First-principles data

Q: What does r²SCAN+rVV10//rev-vdW-DF2 give for *CNH2 → *CNH + *H over Mo(110) (remark: the same calculation in rev-vdW-DF2 missed its lab check)?
A: The activation energy from the adsorbed reactant is 1.11 eV.

Task: estimate the r²SCAN+rVV10//rev-vdW-DF2 result for *CHNH → *HCN + *H over Ru(10-11) (remark: the same calculation in rev-vdW-DF2 missed its lab check).
Answer: activation energy from the adsorbed reactant 1.18 eV